{"formula": "Zn on Hf's site near the interface of amorphous HfO2 on amorphous In3GaZn2O8", "case": "5.8 Å into the amorphous HfO2 from interface 2, at a site bonded to 6 O", "xc": "HISS", "remark": "one site in one model; a metastable level in HSE06; the same calculation in HSE06 missed its lab check", "(0/-1) charge transition level above the VBM of amorphous In3GaZn2O8 [eV]": 1.84, "(-1/-2) charge transition level above the VBM of amorphous In3GaZn2O8 [eV]": 1.68}
{"formula": "missing O atom near the interface of amorphous Al2O3 with amorphous In3GaZn2O8", "case": "2.6 Å into the a-In3GaZn2O8 from interface 1", "xc": "DFT-r2SCAN", "remark": "one site in one model; a metastable level in HSE06; the glass itself may hold the carrier; the same calculation in HSE06 missed its lab check", "(+1/0) charge transition level above the VBM of amorphous In3GaZn2O8 [eV]": 1.12}